SrPtCuAs2 in P4/nmm; r²SCAN; imaginary part of the interband dielectric function at 3 eV 8.3; imaginary part of the interband dielectric function at 5 eV 7.3
Pd9ZnAl2 in P4/mmm; r²SCAN; imaginary part of the interband dielectric function at 0.5 eV 53; imaginary part of the interband dielectric function at 0.75 eV 37; imaginary part of the interband dielectric function at 1 eV 29; imaginary part of the interband dielectric function at 1.25 eV 21; imaginary part of the interband dielectric function at 1.5 eV 21; imaginary part of the interband dielectric function at 2 eV 30
VNiZn2 in P4/mmm; r²SCAN; imaginary part of the interband dielectric function at 3 eV 18; imaginary part of the interband dielectric function at 5 eV 6.9
VNi15Ge4 in P4/mmm; r²SCAN; imaginary part of the interband dielectric function at 0.5 eV 36; imaginary part of the interband dielectric function at 0.75 eV 53; imaginary part of the interband dielectric function at 1 eV 67; imaginary part of the interband dielectric function at 1.25 eV 70; imaginary part of the interband dielectric function at 1.5 eV 58; imaginary part of the interband dielectric function at 2 eV 29
La2AuZn16 in R3m; r²SCAN; imaginary part of the interband dielectric function at 0.5 eV 109; imaginary part of the interband dielectric function at 0.75 eV 62; imaginary part of the interband dielectric function at 1 eV 46; imaginary part of the interband dielectric function at 1.25 eV 39; imaginary part of the interband dielectric function at 1.5 eV 36; imaginary part of the interband dielectric function at 2 eV 31
PrIr4B4 in P42/n; r²SCAN; imaginary part of the interband dielectric function at 0.5 eV 46; imaginary part of the interband dielectric function at 0.75 eV 31; imaginary part of the interband dielectric function at 1 eV 19; imaginary part of the interband dielectric function at 1.25 eV 20; imaginary part of the interband dielectric function at 1.5 eV 18; imaginary part of the interband dielectric function at 2 eV 20
LaY2Sn7 in Cmmm; r²SCAN; imaginary part of the interband dielectric function at 3 eV 12; imaginary part of the interband dielectric function at 5 eV 6.7
Ni2RhZn6 in P-3m1; r²SCAN; imaginary part of the interband dielectric function at 3 eV 10; imaginary part of the interband dielectric function at 5 eV 8.7
Mg2Pd3Sn3 in P63/mcm; r²SCAN; imaginary part of the interband dielectric function at 0.5 eV 63; imaginary part of the interband dielectric function at 0.75 eV 53; imaginary part of the interband dielectric function at 1 eV 43; imaginary part of the interband dielectric function at 1.25 eV 37; imaginary part of the interband dielectric function at 1.5 eV 25; imaginary part of the interband dielectric function at 2 eV 23
YSc2Fe in P4/mmm; r²SCAN; imaginary part of the interband dielectric function at 0.5 eV 38; imaginary part of the interband dielectric function at 0.75 eV 26; imaginary part of the interband dielectric function at 1 eV 26; imaginary part of the interband dielectric function at 1.25 eV 29; imaginary part of the interband dielectric function at 1.5 eV 22; imaginary part of the interband dielectric function at 2 eV 15
TaVMo2 in Pmma; r²SCAN; imaginary part of the interband dielectric function at 3 eV 21; imaginary part of the interband dielectric function at 5 eV 17
Ca2Au4ZnSi3 in P-4m2; r²SCAN; imaginary part of the interband dielectric function at 0.5 eV 59; imaginary part of the interband dielectric function at 0.75 eV 33; imaginary part of the interband dielectric function at 1 eV 19; imaginary part of the interband dielectric function at 1.25 eV 16; imaginary part of the interband dielectric function at 1.5 eV 15; imaginary part of the interband dielectric function at 2 eV 14
Sc3Si2 in P4/mbm; r²SCAN; imaginary part of the interband dielectric function at 0.5 eV 25; imaginary part of the interband dielectric function at 0.75 eV 28; imaginary part of the interband dielectric function at 1 eV 30; imaginary part of the interband dielectric function at 1.25 eV 22; imaginary part of the interband dielectric function at 1.5 eV 14; imaginary part of the interband dielectric function at 2 eV 18
WFe4Al in F-43m; r²SCAN; imaginary part of the interband dielectric function at 3 eV 20; imaginary part of the interband dielectric function at 5 eV 11
Ta2PdSe4S2 in C2/m; r²SCAN+rVV10; imaginary part of the interband dielectric function at 0.5 eV 2.8; imaginary part of the interband dielectric function at 0.75 eV 2.6; imaginary part of the interband dielectric function at 1 eV 8.9; imaginary part of the interband dielectric function at 1.25 eV 5.2; imaginary part of the interband dielectric function at 1.5 eV 3.9; imaginary part of the interband dielectric function at 2 eV 7.1
Ag2GaAl2 in R-3m; r²SCAN; imaginary part of the interband dielectric function at 3 eV 11; imaginary part of the interband dielectric function at 5 eV 2.4
Sc3ZrGa12 in P4/mmm; r²SCAN; imaginary part of the interband dielectric function at 0.5 eV 68; imaginary part of the interband dielectric function at 0.75 eV 24; imaginary part of the interband dielectric function at 1 eV 21; imaginary part of the interband dielectric function at 1.25 eV 22; imaginary part of the interband dielectric function at 1.5 eV 33; imaginary part of the interband dielectric function at 2 eV 32
MoGaAl in P-1; r²SCAN; imaginary part of the interband dielectric function at 0.5 eV 38; imaginary part of the interband dielectric function at 0.75 eV 34; imaginary part of the interband dielectric function at 1 eV 25; imaginary part of the interband dielectric function at 1.25 eV 22; imaginary part of the interband dielectric function at 1.5 eV 22; imaginary part of the interband dielectric function at 2 eV 22
BaLaCoO4 in Cm; r²SCAN+U; imaginary part of the interband dielectric function at 3 eV 2.2; imaginary part of the interband dielectric function at 5 eV 1.4
PtCu9Au2 in P4/mmm; r²SCAN; imaginary part of the interband dielectric function at 3 eV 8.4; imaginary part of the interband dielectric function at 5 eV 5.0
ZrRhIn in Pnma; r²SCAN; imaginary part of the interband dielectric function at 0.5 eV 55; imaginary part of the interband dielectric function at 0.75 eV 45; imaginary part of the interband dielectric function at 1 eV 39; imaginary part of the interband dielectric function at 1.25 eV 27; imaginary part of the interband dielectric function at 1.5 eV 28; imaginary part of the interband dielectric function at 2 eV 22
LaSc4Al5 in P4/mmm; r²SCAN; imaginary part of the interband dielectric function at 0.5 eV 28; imaginary part of the interband dielectric function at 0.75 eV 32; imaginary part of the interband dielectric function at 1 eV 33; imaginary part of the interband dielectric function at 1.25 eV 34; imaginary part of the interband dielectric function at 1.5 eV 33; imaginary part of the interband dielectric function at 2 eV 26
Y2PtAu in P21/m; r²SCAN; imaginary part of the interband dielectric function at 0.5 eV 55; imaginary part of the interband dielectric function at 0.75 eV 55; imaginary part of the interband dielectric function at 1 eV 37; imaginary part of the interband dielectric function at 1.25 eV 27; imaginary part of the interband dielectric function at 1.5 eV 18; imaginary part of the interband dielectric function at 2 eV 9.4
Ni2PdCu6 in P-6m2; r²SCAN; imaginary part of the interband dielectric function at 0.5 eV 82; imaginary part of the interband dielectric function at 0.75 eV 39; imaginary part of the interband dielectric function at 1 eV 30; imaginary part of the interband dielectric function at 1.25 eV 25; imaginary part of the interband dielectric function at 1.5 eV 22; imaginary part of the interband dielectric function at 2 eV 15
RhInSb in F-43m; r²SCAN; imaginary part of the interband dielectric function at 0.5 eV 17; imaginary part of the interband dielectric function at 0.75 eV 19; imaginary part of the interband dielectric function at 1 eV 18; imaginary part of the interband dielectric function at 1.25 eV 16; imaginary part of the interband dielectric function at 1.5 eV 14; imaginary part of the interband dielectric function at 2 eV 17
Y4ScAl5 in P4/mmm; r²SCAN; imaginary part of the interband dielectric function at 3 eV 16; imaginary part of the interband dielectric function at 5 eV 4.4
V6Rh12Zn in R-3; r²SCAN; imaginary part of the interband dielectric function at 3 eV 23; imaginary part of the interband dielectric function at 5 eV 7.5
Ba3Zn2Ga2 in C2/m; r²SCAN; imaginary part of the interband dielectric function at 3 eV 7.7; imaginary part of the interband dielectric function at 5 eV 4.6
Ti6WRh5 in Cmmm; r²SCAN; imaginary part of the interband dielectric function at 3 eV 17; imaginary part of the interband dielectric function at 5 eV 12
Cu2Se (copper(I) selenide) in C2/m; r²SCAN+rVV10; imaginary part of the interband dielectric function at 3 eV 8.2; imaginary part of the interband dielectric function at 5 eV 7.9
EuAcPd4 in F-43m; r²SCAN; imaginary part of the interband dielectric function at 0.5 eV 32; imaginary part of the interband dielectric function at 0.75 eV 23; imaginary part of the interband dielectric function at 1 eV 25; imaginary part of the interband dielectric function at 1.25 eV 31; imaginary part of the interband dielectric function at 1.5 eV 32; imaginary part of the interband dielectric function at 2 eV 23
Mg3In13 in P4/mmm; r²SCAN; imaginary part of the interband dielectric function at 3 eV 4.1; imaginary part of the interband dielectric function at 5 eV 0.90